Simulation summary

formula	symmetry	case	method	remark	result	experiment
InFeF6	P-1	uniaxially strained by -1% along [11-20]	HSE06	-	magnetic moment per atom 0.00 Bohr magnetons per atom	-
Mg2Pb2PAs3	C2	-	PBEsol0	-	calculated band-gap energy 1.04 eV	-
Cd3Pb2STe4	R3m	-	PET-OMAD-S (machine-learned potential)	-	average volume per atom 35.9 Å³ per atom	-
nickel orthovanadate	P-1	-	CHGNet 0.3.0 (machine-learned potential)	-	lowest q = 0 optical phonon frequency ν_opt (minus sign if imaginary) 41.52 cm⁻¹	-
ZrTa3Ge4Te4	I4mm	-	HSE06+D3(BJ)	-	DOS within ~0.4 eV of E_F 0.340 states/eV per atom	-
IrCuSn4	P4/mmm	-	PBEsol	-	electron-phonon resistivity at 300 K 17.0 μΩ cm	-
mercuric iodide	Cmc2_1	under 2 GPa	HSE06+D3	-	calculated band-gap energy 2.37 eV	HgI2 (β, Cmc21) at ambient pressure: band gap = 2.39 eV
Cu3TaS2Te2	Cmm2	-	r2SCAN	-	m_h* (harmonic average over directions) 0.471 m_0	-
Ba2ZnSeO6	Fm-3m	biaxial ε_∥ = +1.2%, (001) plane	vdW-DF3-opt1	-	average volume per atom 12.8 Å³ per atom	-
Au3AgCu2	P4/mmm	-	HISS+SOC	doubtful: it relaxed to a cell whose proportions differ from the given one's by over 8%	DOS within ~0.2 eV of E_F 0.228 states/eV per atom	-
Sc3Pd2Ru	P4/mmm	-	r2SCAN	-	electron-phonon resistivity at 300 K 9.7 μΩ cm	-
Si4GeC3	P-43m	-	LAK	-	calculated band-gap energy 0.00 eV	-
HfAgGa2	P4/mmm	-	r2SCAN	-	DOS within ~0.2 eV of E_F 0.297 states/eV per atom; Drude ħω_p (rms average over x, y and z) 5.427 eV; ω_p (basal plane) 4.996 eV; free-carrier plasma energy in the c direction 6.199 eV; ρ_0λ averaged over transport directions 14.21 10⁻¹⁶ Ω m²; ρλ perpendicular to the c-axis 17.35 10⁻¹⁶ Ω m²	-
TaGeAs	P3_212	-	WC	-	calculated band-gap energy 0.00 eV	-
ZnAlAsS	R3m	-	MACE-MPA-0 (machine-learned potential)	-	compression modulus 72 GPa	-
ordered Na0.5Li0.5BeSb	P-3m1	-	HSE12s	-	calculated minimum direct band gap 2.072 eV	-